Simulation summary

* commensurately grown Si0.5Ge0.5 on the (001) surface of silicon, Ge atom (bonded to 2 Si at 2.40 to 2.65 Å and 2 Ge at 2.45 to 2.51 Å; 2.1 Å from the defect's centre; 4.6 Å into the Si0.5Ge0.5 from the interface) at a Ge vacancy (charge -2; 3.5 Å into the Si0.5Ge0.5 from the interface) in a stack: r²SCAN ΔSCF on HSE06 geometries (remark: atoms' shifts narrowly missed their lab check; one small model of the interface) Ge 2p chemical shift relative to the same atom in the absence of the defect -0.85 eV
* diamond-cubic Ge, (In_Ge + Li_i) complex, at the measured lattice, charge 0, atom: Ge with 3 Ge at 2.43 to 2.46 Å, 1 In at 2.60 Å and 1 Li at 2.85 Å, 2.6 Å from the defect: HSE06 ΔSCF on r²SCAN geometries (remark: such values missed their lab check; one k-point can split like atoms by about 0.3 eV) Ge 2p core-level shift relative to the perfect crystal -0.31 eV
* wurtzite GaN (space group P63mc, #186), (Ge_Ga + Mg_Ga) complex, charge 0, atom: Ge with 4 N at 1.84 to 1.90 Å, part of the defect: HSE06 ΔSCF on r²SCAN geometries (remark: such values missed their lab check) Ge 2p binding energy minus that of germanium substituting for gallium in charge state +1 -0.50 eV
* zinc blende ZnSe (space group F-43m, #216), Ge_Zn center, charge +2, atom: Ge with 4 Se at 2.41 Å, part of the defect: HSE06 ΔSCF on r²SCAN geometries (remark: such values missed their lab check) Ge 2p binding energy minus that of germanium substituting for zinc in charge state 0 2.15 eV